Calculated properties

According to HSEsol, CaIn2I4 in C2/m, #12 (remark: doubtful) has a hole conductivity effective mass (directional harmonic mean) of 2.187 m_0.

At the r2SCAN+D3(BJ) level, W4Se5Te3 in Cm, #8 (+3.6% uniaxial strain along [010], other dimensions held) shows a hole conductivity effective mass (directional harmonic mean) of 0.893 m_0, an elastic strain energy of 14.21 meV per atom and a uniaxial tensile stress (negative in compression) of 5.441 GPa.

At the HSE12 level, MgMn2NbO6 in P1, #1 shows a hole conductivity effective mass (directional harmonic mean) of 2.352 m_0, a G_H of 67.73 GPa, an E_Hill of 177.9 GPa, a largest local magnetic moment (spin contribution) of 4.371 μB, a ν_H of 0.313 and a v_L (polycrystal) of 7.116 km s⁻¹.

At the GLLB-SC level, InGaP2 in P3m1, #156 (-3% biaxial strain in the (0001) plane) shows a hole conductivity effective mass (directional harmonic mean) of 0.313 m_0.

According to rVV10, SiCl2F3I in Cmce (at 2 GPa) has a hole conductivity effective mass (directional harmonic mean) of 1.100 m_0.

At the MS-PBEl level, chalcopyrite AgGaTe2 shows a hole conductivity effective mass (directional harmonic mean) of 0.119 m_0.

According to r²SCAN, C10H4Cl2N2S in P-1, #2 (at 6 GPa) (remark: doubtful) has a hole conductivity effective mass (directional harmonic mean) of 0.937 m_0.

According to r2SCAN+D3(BJ), LiLu2NbO6 in P21/c, #14 (on the lattice of LiLa2NbO6) (remark: doubtful) has a hole conductivity effective mass (directional harmonic mean) of 3.303 m_0.

At the PBEsol level, BaSnZr2O6 in Amm2 (remark: doubtful) shows a hole conductivity effective mass (directional harmonic mean) of 2.793 m_0.

At the r2SCAN+D3(BJ) level, CTe2 in Pnma, #62 shows a hole conductivity effective mass (directional harmonic mean) of 0.620 m_0.

At the r2SCAN+D3(BJ) level, C16H4F6P2Te2 in P-1, #2 shows a hole conductivity effective mass (directional harmonic mean) of 1.471 m_0.

According to PBEsol, Ga6AsP5 in R3 has a hole conductivity effective mass (directional harmonic mean) of 0.233 m_0.

According to PBEsol, SrBiCuS2Se in Cmcm, #63 (on the lattice of SrYCuS2Se) (remark: doubtful) has a hole conductivity effective mass (directional harmonic mean) of 1.099 m_0.

According to WC, SrZrSbAsO8 in Cm (remark: doubtful) has a hole conductivity effective mass (directional harmonic mean) of 4.000 m_0.

According to PBEsol, Ba2PbZr3O9 in C2 (remark: doubtful) has a hole conductivity effective mass (directional harmonic mean) of 1.425 m_0.

According to PBEsol, PbCd5Se4Te2 in P3m1, #156 has a hole conductivity effective mass (directional harmonic mean) of 0.282 m_0.

At the r²SCAN level, SbNO in Cc, #9 shows a hole conductivity effective mass (directional harmonic mean) of 2.628 m_0, a G_H of 10.74 GPa, an E_Hill of 27.76 GPa, a ν_H of 0.293 and a v_L (polycrystal) of 2.963 km s⁻¹.

At the r2SCAN+D3(BJ) level, C2H6Se6 in P21/c (-1.5% uniaxial strain along [010], other dimensions held) shows a hole conductivity effective mass (directional harmonic mean) of 1.758 m_0, an elastic strain energy of 0.172 meV per atom and a uniaxial tensile stress (negative in compression) of -0.196 GPa.

At the r²SCAN level, AgCdF3 in Pm-3m, #221 (remark: doubtful) shows a hole conductivity effective mass (directional harmonic mean) of 0.983 m_0.

According to MS2, CaB2S4 in I4/m, #87 has a hole conductivity effective mass (directional harmonic mean) of 1.078 m_0.

At the r2SCAN+D3(BJ) level, C8H6O4S2W in P-1, #2 (at 3 GPa) (remark: doubtful: the cell isn't fully relaxed) shows a hole conductivity effective mass (directional harmonic mean) of 3.715 m_0.

According to rev-vdW-DF2, OsO4 in I-42m, #121 (at 2 GPa) has a hole conductivity effective mass (directional harmonic mean) of 3.652 m_0.

According to rev-vdW-DF2, C2H4O2SSe in Pc, #7 (at 1.5 GPa) has a hole conductivity effective mass (directional harmonic mean) of 1.387 m_0.

At the r²SCAN level, C13H16Ru in P212121, #19 (at 8 GPa) (remark: doubtful) shows a hole conductivity effective mass (directional harmonic mean) of 5.095 m_0.